Computed values

Calculations on Cd dissolved in cubic RuTi (space group Pm-3m) (Δμi ≤ 0 and vacancy E_f ≥ 0 as the only bounds on the rich limits, no limits from other compounds) with PBEsol on r2SCAN geometries (remark: the same calculation in r2SCAN missed its lab check; may not be converged with the cell's size; this route is in doubt) yield an equilibrium activation energy of diffusion by Ti vacancies, from its most stable site (Ru-rich) of 5.08 eV and an equilibrium activation energy of diffusion by Ti vacancies, from its most stable site (Ti-rich) of 7.60 eV.

With optB86b-vdW on r2SCAN geometries, we obtain for Bi dissolved in hexagonal Ti5Si3 (pentatitanium trisilicide) (space group P6_3/mcm) (Δμi ≤ 0 and vacancy E_f ≥ 0 as the only bounds on the rich limits, no limits from other compounds) (remark: the same calculation in r2SCAN missed its lab check) an equilibrium activation energy of diffusion by Ti vacancies, from its most stable site (Ti-rich) of 7.98 eV and an equilibrium activation energy of diffusion by Ti vacancies, from its most stable site (Si-rich) of 3.60 eV.